Calculated properties

Compound  Symmetry  System  Theory  Remark  Result
VHfGe  #129  -  MS0  doubtful: it includes the strain energy of another functional's geometry  formation enthalpy -0.70 eV atom⁻¹
InZn₂AgSc₄  #166  tin on the zinc site (SnZn), 1 in 8  DFT (r2SCAN)  -  unit cell dimension a 4.846 Å; c 23.78 Å; average nearest-neighbor distance at the 14-coordinate dopant site 3.216 Å; per-atom volume change ΔV/V_0 1.216 %
Sn₂CaS₅ (110) surface  #2  7.7 Å film  DFT (r2SCAN)  -  CBM depth below vacuum 5.47 eV
Fe₃LaGe₂  #194  neutral oxygen interstitial defect (Oᵢ), 36-atom cell  r²SCAN+rVV10  -  spin polarization around the Fermi energy -24.51 %; largest on-site spin moment 2.826 μB
IrN2  P21/c  -  DFT (r2SCAN)  -  cell volume per atom 9.3 Å3/atom
Sc2Zr3N4  P-3m1  Bi substituting for Sc, 1 in 8  DFT-PBEsol  -  substitution energy 7.49 eV
RhSrPF  #129  antimony on the phosphorus site (SbP), 1 in 8  hybrid DFT (HSE06)  -  average DOS within approximately ±0.4 eV of the Fermi level 0.329 states/eV per atom
AlIn2GaPAs3  Cm  -  PET-MAD-S 1.6+D3(BJ) (machine-learned potential)  -  formation enthalpy -0.42 eV atom⁻¹
stibnite Sb₂S₃  #62  calcium on the antimony site (CaSb) (3-fold site), 1 in 16  rVV10  -  substitution energy -2.97 eV
triclinic CaSi₂O₅  -  iron on the silicon site (FeSi) (site 5 of 5), 1 in 8  DFT-PBEsol  -  substitution energy 6.01 eV
AlCu₃Ni₄ (100) surface  #139  7.2 Å film  DFT (r2SCAN)  -  mean nearest-neighbour distance 2.421 Å; slab thickness between the outermost nuclei 5.546 Å; minimum interatomic distance 2.390 Å
Sc2Cu3Ga  R-3m  Al substituting for Ga, 1 in 4  DFT (r2SCAN)  -  unit cell dimension a 5.092 Å; c 12.26 Å; average nearest-neighbor distance at the 6-coordinate dopant site 2.505 Å; per-atom volume change ΔV/V_0 0.239 %
RhNb₂ (100) surface  #140  12.4 Å film  DFT-PBEsol  -  vacuum work function 4.05 eV
stannite HgCu₂SiTe₄ (100) surface  -  12.2 Å film  DFT (LDA)  -  CBM depth below vacuum 4.53 eV
HfIn₂SiO₇ (010) surface  #8  13.2 Å film  mBEEF  -  ionization potential 7.24 eV
Sc6SiTe5  C2/m  (010) surface, 18.3 Å film  DFT (r2SCAN)  -  vacuum work function 3.34 eV